{"formula": "ordered TiS1.25Se0.75", "sg": "Pm", "case": "in the unit cell of Zr4S5Se3", "xc": "HSE06", "remark": "doubtful: a control may not isolate what it is meant to, or may not be quite as described", "theoretical minimum direct band gap [eV]": 1.187}
{"formula": "ZnMg5SSe2Te3", "sg": "Pm", "xc": "PBEsol", "polycrystalline longitudinal sound velocity [km/s]": 4.078, "polycrystalline shear wave velocity [km/s]": 1.962, "Debye temperature derived from elastic moduli [K]": 216.4}
{"formula": "Fe3Mn", "sg": "Pm-3m", "xc": "r2SCAN", "a-axis length [Å]": 3.713, "volumetric mass density [g/cm3]": 7.217, "average nearest-neighbor distance ⟨dNN⟩ [Å]": 2.625}
{"formula": "Sc3ZnO", "sg": "Pm-3m", "xc": "MS0", "E_form [eV per atom]": -1.5}
{"formula": "InNi2PdSb", "sg": "P3m1", "case": "external pressure of 2.5 GPa", "xc": "AM05", "electronic density of states near the Fermi level (within about 0.2 eV) [states/eV per atom]": 0.517}
{"formula": "Au4Ca3SrSb4", "sg": "Fmm2", "xc": "PBEsol", "cell volume per atom [Å^3/atom]": 26}
{"formula": "Ag6SbAsO8", "sg": "P23", "xc": "r2SCAN", "cell volume per atom [Å^3/atom]": 15}
{"formula": "GaAlCu2Cl8", "sg": "C2", "xc": "r2SCAN", "electron effective mass [m_0]": 0.59}
{"formula": "w-BN", "sg": "P63mc", "case": "+2.4% uniaxial strain along [1-100]", "xc": "WC", "theoretical band gap Eg [eV]": 5.0, "experiment": "unstrained BN (hexagonal, P63/mmc): band gap 6.4 eV (approximate)"}
{"formula": "Al2Ga3Y", "sg": "P-3m1", "xc": "WC", "E_form [eV per atom]": -0.3}
{"formula": "Al4YZn", "sg": "Immm", "xc": "SevenNet-l3i5 (machine-learned potential)", "E_form [eV per atom]": -0.3}
{"formula": "L12 InPt3", "xc": "RPA@r2SCAN", "E_form [eV per atom]": -0.5}